First-principles data

Formula & System & Method & Closest Zn(ads)–Ir(surf) contact [angstrom] & Closest C(ads)–Ir(surf) contact [angstrom] & Longest zinc-carbon bond length in the adsorbate [angstrom] & Internal Zn-H bond length of the adsorbate [angstrom] & Internal C-H bond length of the adsorbate [angstrom] & Largest C-C bond length inside the adsorbate [angstrom] \\
\hline
Zn(C$_2$H$_5$)$_2$ on Ir(111) with 1.9 hfac nm⁻² preadsorbed & 1.61 nm² cell, hfac: hexafluoroacetylacetonate & rev-vdW-DF2 & 2.39 & 2.19 & 2.32 & 1.82 & 1.15 & 1.52 \\